DFT results

BN in F-43m, B on N's site, charge -1, spin 1/2, about C3v symmetry / PBEsol on HSE06 geometries / total net spin on boron atoms: 0.76 electrons / total net spin on nitrogen atoms: 0.24 electrons